clean monoclinic ZrO2(-111) slab, O atom (in CHO2; bonded to C, and to Zr of the surface; one of 2 alike) of reacted HCOOH (split into CHO2 (on Zr) and H (on O)), 0.75 nm⁻² coverage; r2SCAN ΔSCF on r2SCAN+rVV10 geometries (remark: not checked against measurements; other products may be lower); core-level O 1s binding-energy shift (relative to O bonded to C in gaseous HCOOH): -1.44 eV; initial-state part of the O 1s shift (relative to O bonded to C in gaseous HCOOH): 0.69 eV; final-state (screening) part of the O 1s shift (relative to O bonded to C in gaseous HCOOH): -2.13 eV